First-principles data

crystal, system, theory, remark, result
low-cristobalite SiO₂(101) surface with 4.9 F per 100 Å², "etch step (*O)3SiF + CHF3(g) → (*O)2SiF2 + *OCHF2 (CHF3 breaking the Si-O back bond), 1.63 nm² surface cell", transition-state theory on rev-vdW-DF2//r2SCAN+rVV10, r2SCAN+rVV10 missed its lab check on barriers, "log10 of the rate of crossing the barrier in s⁻¹ (from the gas at 1 Torr, per free site, 25 °C) -40.3; log10 of the rate of crossing the barrier in s⁻¹ (from the gas at 1 Torr, per free site, 250 °C) -22.2; log10 of the rate of crossing the barrier in s⁻¹ (from the gas at 1 Torr, per free site, 600 °C) -12.3; log10 of the rate constant of crossing the barrier in s⁻¹ (from the adsorbed state, 25 °C) -33.0; log10 of the rate constant of crossing the barrier in s⁻¹ (from the adsorbed state, 250 °C) -13.8"
silicon (100) surface in the 2×1 reconstruction with one fluorine atom at each end of every dimer, "etch step (*Si)2(*SiF)SiF + H2O(g) → (*Si)2SiF(OH) + *SiHF (H2O breaking the Si-Si dimer bond), 1.18 nm² surface cell", transition-state theory on HSE06-D3(BJ)//r2SCAN+rVV10 with a ωB97M-V cluster correction, r2SCAN+rVV10 missed its lab check on barriers, "log10 of the rate of crossing the barrier in s⁻¹ (from the gas at 1 Torr, per free site, 25 °C) -9.4; log10 of the rate of crossing the barrier in s⁻¹ (from the gas at 1 Torr, per free site, 250 °C) -4.4; log10 of the rate of crossing the barrier in s⁻¹ (from the gas at 1 Torr, per free site, 600 °C) -1.6; log10 of the rate constant of crossing the barrier in s⁻¹ (from the adsorbed state, 25 °C) -6.8; log10 of the rate constant of crossing the barrier in s⁻¹ (from the adsorbed state, 250 °C) 1.2; log10 of the rate constant of crossing the barrier in s⁻¹ (from the adsorbed state, 600 °C) 5.4"
clean Ge(001)-2×1, "reaction Si3H8(g) → SiH(SiH3)2* + H* (dissociative adsorption) at neighbouring atoms of two dimers in one row (bare Ge and bare Ge), 2.56 nm² cell", transition-state theory on RPBE//r2SCAN+rVV10, r2SCAN+rVV10 missed its lab check on barriers, "log10 of the rate of crossing the barrier in s⁻¹ (from the gas at 1 Torr, per free site, 300 °C) -6.3; log10 of the rate of crossing the barrier in s⁻¹ (from the gas at 1 Torr, per free site, 400 °C) -5.3; log10 of the rate of crossing the barrier in s⁻¹ (from the gas at 1 Torr, per free site, 500 °C) -4.6"
β-Si₃N₄(0001) bearing 6.0 NH₂ groups and 6.0 NH groups per nm², "reaction N-SiCl3* + H → N-SiCl2* + HCl (ligand's removal by a hydrogen atom; following N-H* + SiCl4 → N-SiCl3* + HCl; the grafted Si is bonded to one NH of the surface), 1.50 nm² surface cell", transition-state theory on RPBE//r2SCAN+rVV10, not checked against measurements; a lower path may exist, "log10 of the rate of crossing the barrier in s⁻¹ (from the gas at 1 Torr, per free site, 100 °C) -1.1; log10 of the rate of crossing the barrier in s⁻¹ (from the gas at 1 Torr, per free site, 200 °C) 0.3; log10 of the rate of crossing the barrier in s⁻¹ (from the gas at 1 Torr, per free site, 300 °C) 1.2; log10 of the rate of crossing the barrier in s⁻¹ (from the gas at 1 Torr, per free site, 400 °C) 1.9"
(2×1) phase of Cl-covered Si(001), "reaction SiH2(g) + Cl* → SiH2Cl* (insertion in a surface bond) at a surface Ge atom next to Si, 2.36 nm² surface cell", transition-state theory on HSE06-D3(BJ)//r2SCAN+rVV10, not checked against measurements; a higher saddle may lie on the way; a lower path may exist; a structure isn't fully relaxed, "log10 of the rate of crossing the barrier in s⁻¹ (from the gas at 1 Torr, per free site, 1000 °C) 4.7"
fluorinated α-Al₂O₃(0001) with 15.3 F/nm², "ligand transfer F* + AlCl(CH3)2 → Cl* + AlF(CH3)2, which hands Cl to a top Al atom (originally bonded to 3 O and 3 F; already with 2 Cl in place of as many F), 1.37 nm² surface cell", transition-state theory on rev-vdW-DF2//r2SCAN+rVV10, r2SCAN+rVV10 missed its lab check on barriers; a lower path may exist; a surface atom is also pulled from its site; the products lie above the transition state, "log10 of the rate of crossing the barrier in s⁻¹ (from the gas at 1 Torr, per free site, 150 °C) -14.9; log10 of the rate of crossing the barrier in s⁻¹ (from the gas at 1 Torr, per free site, 250 °C) -12.0; log10 of the rate of crossing the barrier in s⁻¹ (from the gas at 1 Torr, per free site, 350 °C) -10.1; log10 of the rate constant of crossing the barrier in s⁻¹ (from the adsorbed state, 150 °C) -6.1; log10 of the rate constant of crossing the barrier in s⁻¹ (from the adsorbed state, 250 °C) -2.6; log10 of the rate constant of crossing the barrier in s⁻¹ (from the adsorbed state, 350 °C) -0.3"
(2×1) phase of Cl-covered Ge(001), "reaction GeH4(g) + Cl* → H* + GeH3Cl(g) (exchange with a surface group; the two bonds swap partners) at a surface Sn atom next to Ge, 2.56 nm² surface cell", transition-state theory on rev-vdW-DF2//r2SCAN+rVV10, not checked against measurements, "log10 of the rate of crossing the barrier in s⁻¹ (from the gas at 1 Torr, per free site, 300 °C) -7.3; log10 of the rate of crossing the barrier in s⁻¹ (from the gas at 1 Torr, per free site, 400 °C) -5.8; log10 of the rate of crossing the barrier in s⁻¹ (from the gas at 1 Torr, per free site, 500 °C) -4.7"
clean GaAs(111)A-2×2, "reaction SiH4(g) → SiH3* + H* (dissociative adsorption; SiH3 goes to the As atom and H to the Ga atom) at two bonded surface atoms (bare Ga and bare As), 1.66 nm² cell", transition-state theory on RPBE//r2SCAN+rVV10, r2SCAN+rVV10 missed its lab check on barriers; a higher saddle may lie on the way, "log10 of the rate of crossing the barrier in s⁻¹ (from the gas at 1 Torr, per free site, 400 °C) -8.8; log10 of the rate of crossing the barrier in s⁻¹ (from the gas at 1 Torr, per free site, 550 °C) -6.8; log10 of the rate of crossing the barrier in s⁻¹ (from the gas at 1 Torr, per free site, 700 °C) -5.4"
"hydroxylated (010) surface of β-Ga₂O₃ with terminal and bridging OH densities of 5.8 and 5.8 nm⁻², respectively", "reaction O-H* + ZnMe2 → O-ZnMe* + CH4 (first ligand exchange), 1.37 nm² surface cell", transition-state theory on RPBE//r2SCAN+rVV10, r2SCAN+rVV10 missed its lab check on barriers, "log10 of the rate of crossing the barrier in s⁻¹ (from the gas at 1 Torr, per free site, 100 °C) -6.5; log10 of the rate of crossing the barrier in s⁻¹ (from the gas at 1 Torr, per free site, 200 °C) -4.8; log10 of the rate of crossing the barrier in s⁻¹ (from the gas at 1 Torr, per free site, 300 °C) -3.7; log10 of the rate of crossing the barrier in s⁻¹ (from the gas at 1 Torr, per free site, 400 °C) -2.9"
Si(001)-2×1 with H background coverage around the reaction site and one C atom just beneath that site, "reaction Si2H6(g) → SiH3* + SiH3* (dissociative adsorption) at the two atoms of one dimer (bare Si and bare Si), 2.36 nm² surface cell", transition-state theory on RPBE//r2SCAN+rVV10, r2SCAN+rVV10 missed its lab check on barriers; a lower path may exist, "log10 of the rate of crossing the barrier in s⁻¹ (from the gas at 1 Torr, per free site, 400 °C) -3.3; log10 of the rate of crossing the barrier in s⁻¹ (from the gas at 1 Torr, per free site, 600 °C) -2.1; log10 of the rate of crossing the barrier in s⁻¹ (from the gas at 1 Torr, per free site, 800 °C) -1.2; log10 of the rate of crossing the barrier in s⁻¹ (from the gas at 1 Torr, per free site, 1000 °C) -0.6"
H-covered 2×2 InN(0001) with adsorbed N adatoms, "reaction In(CH3)3(g) + H* → In(CH3)2* + CH4(g) (exchange with a surface group; the molecule's C atom bonds to the surface group's H atom, and the rest of the molecule stays on the surface) at a surface N adatom, 1.30 nm² surface cell", transition-state theory on r2SCAN+rVV10, not checked against measurements, "log10 of the rate of crossing the barrier in s⁻¹ (from the gas at 1 Torr, per free site, 400 °C) -2.0; log10 of the rate of crossing the barrier in s⁻¹ (from the gas at 1 Torr, per free site, 550 °C) -1.5; log10 of the rate of crossing the barrier in s⁻¹ (from the gas at 1 Torr, per free site, 700 °C) -1.1; log10 of the rate constant of crossing the barrier in s⁻¹ (from the adsorbed state, 400 °C) 4.4; log10 of the rate constant of crossing the barrier in s⁻¹ (from the adsorbed state, 550 °C) 5.9; log10 of the rate constant of crossing the barrier in s⁻¹ (from the adsorbed state, 700 °C) 7.0"
bare Pt(111), "etch step HF(g) → F (on 1 Pt) + H (on 1 Pt) (HF breaking its H-F bond), 1.07 nm² cell", transition-state theory on rev-vdW-DF2//r2SCAN+rVV10, not checked against measurements; its electronic state is in doubt, "log10 of the rate of crossing the barrier in s⁻¹ (from the gas at 1 Torr, per free site, 25 °C) -6.1; log10 of the rate of crossing the barrier in s⁻¹ (from the gas at 1 Torr, per free site, 250 °C) -2.2; log10 of the rate of crossing the barrier in s⁻¹ (from the gas at 1 Torr, per free site, 600 °C) -0.1; log10 of the rate constant of crossing the barrier in s⁻¹ (from the adsorbed state, 25 °C) 0.0"
"GaN(0001), with OH on three in four of the top Ga atoms and H2O on the rest", "reaction O-H* + MoO2Cl2 → O-MoO2Cl* + HCl (first ligand exchange), 1.05 nm² surface cell", transition-state theory on ωB97M-V//r2SCAN+rVV10, r2SCAN+rVV10 missed its lab check on barriers; a higher saddle may lie on the way; a lower path may exist; other bonds change too; the polar slab has an unscreened field, "log10 of the rate of crossing the barrier in s⁻¹ (from the gas at 1 Torr, per free site, 200 °C) -6.5; log10 of the rate of crossing the barrier in s⁻¹ (from the gas at 1 Torr, per free site, 300 °C) -5.4; log10 of the rate of crossing the barrier in s⁻¹ (from the gas at 1 Torr, per free site, 400 °C) -4.6; log10 of the rate constant of crossing the barrier in s⁻¹ (from the adsorbed state, 100 °C) -10.4; log10 of the rate constant of crossing the barrier in s⁻¹ (from the adsorbed state, 200 °C) -5.4; log10 of the rate constant of crossing the barrier in s⁻¹ (from the adsorbed state, 300 °C) -2.1"
bare amorphous HfO2, "etch step CH3Cl(g) → CH3 (on 1 O) + Cl (on 1 Hf) (CH3Cl breaking its C-Cl bond), 1.19 nm² cell", transition-state theory on HSE06-D3(BJ)//r2SCAN+rVV10, not checked against measurements; one patch of a glass that a learned potential made, "log10 of the rate of crossing the barrier in s⁻¹ (from the gas at 1 Torr, per free site, 250 °C) -3.1; log10 of the rate of crossing the barrier in s⁻¹ (from the gas at 1 Torr, per free site, 600 °C) -1.0; log10 of the rate constant of crossing the barrier in s⁻¹ (from the adsorbed state, 25 °C) -12.7; log10 of the rate constant of crossing the barrier in s⁻¹ (from the adsorbed state, 250 °C) -1.9; log10 of the rate constant of crossing the barrier in s⁻¹ (from the adsorbed state, 600 °C) 3.8"